{"compound": "amorphous In-Ga-Zn oxide (In:Ga:Zn = 2:1:1)", "system": "Zn atom (bonded to 4 O at 1.91 to 2.12 Å), defect-free, quenched sample 8", "method": "HSE06 on r2SCAN geometries", "remark": "such values missed their lab check; a learned potential made the glass; the sign means little, as η is near 1", "QCC C_Q for Zn-67 [MHz]": -23.6}
{"compound": "elementary step RuCl2* → RuCl* + Cl* at the Al/Ru-terminated (110) surface of RuAl", "method": "rev-vdW-DF2", "remark": "this method missed its lab check; the barrier may be too low, as DFT didn't follow the whole path", "activation barrier relative to the adsorbed reactant [eV]": 0.41}
{"compound": "AlN(10-10), with one OH on each top Al and one H on each top N", "system": "those unreacted O-H bonds that were held in place (3 per cell) around the step O-H* + SiMe3(NMe2) → O-SiMe3* + HNMe2, 0.9 nm² cell", "method": "finite-field PBEsol", "remark": "not checked against measurements; the product may have lower forms; each bond is taken as a local mode", "post-reaction IR intensity summed over their stretching modes, with the field perpendicular to the surface [km/mol]": 21}
{"compound": "BAs", "space_group": "F-43m", "system": "in shear on (110) along [1-10], other stresses relaxed", "method": "HSE06 on r2SCAN geometries", "remark": "the same calculation in r2SCAN missed its lab check; a rough estimate, from a coarse k-mesh; another distortion may set in much earlier", "theoretical shear strength estimated at the r2SCAN peak-stress strain [GPa]": 25.8}
{"compound": "diamond(100)-(2×1), with one H on each dimer atom", "system": "etch step (*C)2CH2 + H(g) → (*C)CH3 + *C• (H• breaking the C-C back bond; once the site has reacted with 1 H2), 1.01 nm² cell", "method": "transition-state theory on RPBE//r2SCAN+rVV10", "remark": "r2SCAN+rVV10 missed its lab check on barriers; semilocal DFT tends to lower or remove radicals' barriers", "log10 of the reaction rate per free site (s⁻¹) from the gas at 1 Torr and 25 °C": -20.8, "log10 of the reaction rate per free site (s⁻¹) from the gas at 1 Torr and 250 °C": -9.8, "log10 of the reaction rate per free site (s⁻¹) from the gas at 1 Torr and 600 °C": -3.9}
{"compound": "chlorine-doped rutile GeO2 (P42/mnm), 2.08% O-site substitution, 1.5×10²¹ cm⁻³", "system": "neutral dopants on a regular lattice, r2SCAN cell of the dopant-free crystal, SOC off", "method": "HSE06 on r2SCAN geometries", "remark": "this method missed its lab check", "Drude effective mass in the c direction of the dopant-free host with the same number of electrons in rigid bands [m0]": 0.408, "optical mass tensor component normal to c for undoped host bands rigidly filled to the same electron density [m0]": 0.510}
{"compound": "pristine (110) facet of Ta", "system": "ordered monolayer of the alcohol C8H18O (R-OH → RO* + ½ H2, R = octyl), 5.21 molecules per square nanometre, with 2 in the computational cell", "method": "rev-vdW-DF2", "remark": "not checked against measurements", "ΔE_rxn per molecule (vs uncoated surface + gas, negative if favourable) [eV]": -2.66, "energy change per unit area on reaction of the gas with the uncoated surface (negative if energy is released) [eV/nm²]": -13.9, "work function Φ of the uncoated substrate [eV]": 5.00}
{"compound": "cristobalite-like GeSe2", "space_group": "#122", "system": "Sr at the Ge position", "method": "HSE06", "nearest-neighbour Sr–Se distance, charge state +2 [Å]": 2.88, "Sr displacement from the ideal lattice site, charge state +2 [Å]": 2.08, "nearest-neighbour Sr–Se distance, charge state 0 [Å]": 2.86, "Sr displacement from the ideal lattice site, charge state 0 [Å]": 2.55, "nearest-neighbour Sr–Se distance, charge state -2 [Å]": 2.90, "Sr displacement from the ideal lattice site, charge state -2 [Å]": 0.07}
{"compound": "monoclinic ZrO2(-111) hydroxylated to 4.5 bridged OH groups/nm²", "system": "C atom (bonded to H and 3 F) of intact adsorbed CHF3, coverage = 0.75/nm2", "method": "HSE06 ΔSCF on r2SCAN+rVV10 geometries", "remark": "its lab check passed, but had no case like this; less sure, as electrons probably drifted into a level that the hole pulls down", "BE(C 1s) relative to E_vac of the surface prior to adsorption (single-line experimental calibration) [eV]": 297.82}
{"compound": "reaction Ru(chd)(CO)3* → Ru(cyclo[CH2CHCHCHCHCH])(CO)3* + H* on Ru(10-15) precovered with 1.2 chd per nm²", "system": "1.69 nm² cell, chd: 1,3-cyclohexadiene", "method": "rev-vdW-DF2", "remark": "this method missed its lab check on clean surfaces' barriers; an adsorbed state may be short-lived; no saddle, as the path falls straight to the products", "maximum energy along the proposed reaction path, relative to the adsorbed reactant [eV]": 0.15}
{"compound": "gaseous GeCl2(NEt2)", "system": "name: dichloro(diethylamido)germanium", "method": "G0W0@ωB97X-D3(BJ)//ωB97X-D3(BJ)", "remark": "not checked against measurements", "ionisation energy of occupied level 1, counted from the highest, degenerate levels grouped [eV]": 8.4, "ionisation energy of occupied level 2, counted from the highest, degenerate levels grouped [eV]": 9.1, "ionisation energy of occupied level 3, counted from the highest, degenerate levels grouped [eV]": 9.9, "ionisation energy of occupied level 4, counted from the highest, degenerate levels grouped [eV]": 11.4, "ionisation energy of occupied level 5, counted from the highest, degenerate levels grouped [eV]": 11.6, "ionisation energy of occupied level 6, counted from the highest, degenerate levels grouped [eV]": 11.7}
{"compound": "polar orthorhombic (Pca21) ZrO2 with Sn on 6.25% of the cation sites", "system": "clamped to the polar phase's (001) plane at 0% biaxial strain, in its own lowest orientation, one quasi-random Zr30Sn2O64 cell", "method": "HSE06 on r2SCAN+rVV10 geometries", "remark": "not checked against measurements", "total energy difference with respect to the Pca2_1 ferroelectric film [meV per formula unit]": 0.0}